First-principles data

compound; case; theory; remark; result
amorphous SiO2 with 4.1 OH per nm²; reaction O-H* + GaMe3 → O-GaMe2* + CH4 (GaMe3 = trimethylgallium), 1.45 nm² cell, gas at 10 Pa; transition-state theory on r2SCAN+rVV10; "this method missed its lab check on sticking probabilities; one patch of a glass that a learned potential made; the slab has a lower form"; "Arrhenius activation energy of the reaction from the adsorbed state (250 °C) 0.26 eV; log10 of the prefactor of the reaction from the adsorbed state in s⁻¹ (250 °C) 12.7; log10 of the rate constant of the reaction from the adsorbed state in s⁻¹ (250 °C) 10.2; log10 of the reverse rate constant in s⁻¹ (250 °C) -1.6; log10 of the reaction probability per collision (250 °C) -1.1"
amorphous Si3N4 with surface densities of 4.3 NH2 and 4.3 NH per nm²; "reaction N-H* + Ru(EtCp)2 → N-Ru(EtCp)* + EtCpH (Ru(EtCp)2 = bis(ethylcyclopentadienyl)ruthenium) at a full inhibitor layer of benzoic acid (bound by PhCOOH + NH2* → C7H5O2* + NH3; 4.3 per nm²), less one molecule per cell,, A = 1.16 nm², P = 10 Pa"; transition-state theory on rev-vdW-DF2//r2SCAN+rVV10; "not checked against measurements; from a constrained structure, not a true saddle; its edge-sharing tetrahedra may be unusually reactive; one patch of a glass that a learned potential made; the slab has a lower form; with estimated vibrations"; "Arrhenius activation energy of the reaction from the adsorbed state (250 °C) 5.38 eV; log10 of the rate constant of the reaction from the adsorbed state in s⁻¹ (250 °C) -38.9; log10 of the reaction probability per collision (250 °C) -51.4"
amorphous HfO2 surface bearing 6.7 OH groups per nm²; "reaction O-H* + Hf(NEtMe)4 → O-Hf(NEtMe)3* + HNEtMe (Hf(NEtMe)4 = tetrakis(ethylmethylamido)hafnium) at a full inhibitor layer of aniline (bound by aniline + OH* → C6H6N* + H2O; 4.2 per nm²), A = 1.19 nm², P = 10 Pa"; transition-state theory on ωB97M-V//r2SCAN+rVV10; "not checked against measurements; a surface atom is drawn up, over an unknown barrier; an unconfirmed saddle; crowded by its periodic images; one patch of a glass that a learned potential made; with estimated vibrations"; "Arrhenius activation energy of the reaction from the adsorbed state (250 °C) 2.05 eV; log10 of the rate constant of the reaction from the adsorbed state in s⁻¹ (250 °C) -10.4"
a-Al2O3 with chemisorbed Mo(NtBu)2(NMe2) (OH: 7.2 nm⁻², bound through O, formed from Mo(NtBu)2(NMe2)2 + O-H* with HNMe2 released); reaction Mo(NtBu)2(NMe2)* + H2 → MoH(NtBu)2* + HNMe2, A = 2.22 nm², P = 10 Pa; transition-state theory on rev-vdW-DF2//r2SCAN+rVV10; "not checked against measurements; one patch of a glass that a learned potential made; the precursor's own reaction is doubtful; the slab has a lower form"; "Arrhenius activation energy of the reaction from the adsorbed state (250 °C) 1.29 eV; log10 of the rate constant of the reaction from the adsorbed state in s⁻¹ (250 °C) -2.0; log10 of the reverse rate constant in s⁻¹ (250 °C) 4.2; Arrhenius activation energy of desorption of the gaseous product (250 °C) 0.98 eV; log10 of the rate constant of desorption of the gaseous product in s⁻¹ (250 °C) 8.9; log10 of the reaction probability per collision (250 °C) -15.1"
amorphous TiO2 surface bearing 4.1 OH groups per nm²; reaction O-H* + butanal → O-(butanal·H)*, A = 1.46 nm², P = 10 Pa; transition-state theory on HSE06-D3(BJ)//r2SCAN+rVV10; "r2SCAN+rVV10 missed its lab check on sticking probabilities; one patch of a glass that a learned potential made"; "Arrhenius activation energy of the reaction from the adsorbed state (250 °C) 0.51 eV; log10 of the rate constant of the reaction from the adsorbed state in s⁻¹ (250 °C) 7.0; log10 of the reverse rate constant in s⁻¹ (250 °C) 9.9; log10 of the forward rate per site in s⁻¹, ignoring the reverse reaction (250 °C) 4.1"
clean TiN(100) surface; reaction SiMe(NMe2)3 → SiMe(NMe2)2* + NMe2* (SiMe(NMe2)3 = tris(dimethylamino)(methyl)silane), A = 1.16 nm², P = 10 Pa; transition-state theory on r2SCAN+rVV10; this method missed its lab check on sticking probabilities; "Arrhenius activation energy of the reaction from the adsorbed state (250 °C) 0.61 eV; log10 of the prefactor of the reaction from the adsorbed state in s⁻¹ (250 °C) 11.9; log10 of the rate constant of the reaction from the adsorbed state in s⁻¹ (250 °C) 6.0; log10 of the reverse rate constant in s⁻¹ (250 °C) 7.4; log10 of the forward rate per site in s⁻¹, ignoring the reverse reaction (250 °C) 0.5"
bare W(110); "reaction Hf(OiPr)4 → Hf(OiPr)3* + OiPr* (Hf(OiPr)4 = tetraisopropoxohafnium) at a full inhibitor layer of acetylacetone (enol) (bound by Hacac → C5H7O2* + ½ H2; 2.7 per nm²), less one molecule per cell,, 1.48 nm² cell, gas at 10 Pa"; transition-state theory on r2SCAN+rVV10; "not checked against measurements; a higher saddle may lie on the way; from a constrained structure, not a true saddle; with estimated vibrations"; "Arrhenius activation energy of the reaction from the adsorbed state (250 °C) 0.21 eV; log10 of the prefactor of the reaction from the adsorbed state in s⁻¹ (250 °C) 13.1; log10 of the rate constant of the reaction from the adsorbed state in s⁻¹ (250 °C) 11.1; log10 of the reverse rate constant in s⁻¹ (250 °C) 10.2; log10 of the forward rate per site in s⁻¹, ignoring the reverse reaction (250 °C) 4.1"
Ru(0001) (clean surface); "reaction HfCp(NMe2)3 → C11H22HfN3* + H* (by C-H scission; HfCp(NMe2)3 = (cyclopentadienyl)tris(dimethylamido)hafnium) at a full inhibitor layer of butylamine (bound by BuNH2 → C4H10N* + ½ H2; 2.5 per nm²), A = 1.57 nm², P = 10 Pa"; transition-state theory on rev-vdW-DF2//r2SCAN+rVV10; "not checked against measurements; the inhibitors move aside, over an unknown barrier; with estimated vibrations"; "Arrhenius activation energy of the reaction from the adsorbed state (250 °C) 1.13 eV; log10 of the rate constant of the reaction from the adsorbed state in s⁻¹ (250 °C) -2.5; log10 of the reverse rate constant in s⁻¹ (250 °C) 0.5; log10 of the reaction probability per collision (250 °C) -15.7"